DFT-HSE06 predicts that LiBa2AgAs2 (P-6m2) has a calculated band-gap energy of 1.08 eV.
BLYP gives diniobium carbide (P$\bar{3}$m1) (strained +2.4% in shear between [1$\bar{1}$00] and [11$\bar{2}$0]) a DOS near E$_F$ (about ±0.2 eV) of 0.501 states/eV per atom and a Fermi-surface average of v$_F$ of 2.819 10⁵ m/s.
DFT-r2SCAN predicts that Al$_7$N$_5$P$_2$ (R3m) has a V/N of 12.7 Å³/atom.
r2SCAN+SOC gives intermetallic Sc$_3$HfCd$_4$ (P4/mmm) a ΔE$_f$ of -0.24 eV/atom.
PET-MAD-S 1.6 (machine-learned potential) gives the scandium palladium germanide ScPd$_6$Ge$_2$ (P$\bar{6}$2m) a min. optical phonon freq. at Γ (imag. as negative) of 43.38 cm-1.
DFT-PBEsol predicts that the yttrium iron indium sulfide Y$_3$FeInS$_7$ (P6$_3$) has a ΔE$_f$ of -1.50 eV/atom.
PBEsol+SOC gives the magnesium manganese oxide Mg$_6$MnO$_8$ (Fm$\bar{3}$m) (-0.5% strain applied along the [001] axis) a highest spin magnetic moment among all atomic sites of 2.744 μB and a magnitude of the largest atomic orbital magnetic moment of 0.017 μB.
AM05 gives FeIr2Al3 (P4/mmm) a V/N of 12.7 Å³/atom.
MGGAC predicts that the tungsten arsenide WAs (Pnma) has a power reflection coefficient at 589 nm of 50.85 %, an index of refraction n for 589 nm light of 3.519, a k at 589 nm of 2.867, an index of refraction n for 193 nm light of 2.369 and a k at 193 nm of 2.565.
DFT-HSE06 gives PtSTe (F-43m) a bulk modulus of 51 GPa.
MACE-MPA-0 (machine-learned potential) gives Ce2MnRuSi2 (P-4m2) a V/N of 19.6 Å³/atom.
DFT-PBEsol predicts that the palladium silicide Pd$_6$Si (P4/mmm) (using the Au$_6$Si cell parameters) has a bulk modulus of 76 GPa.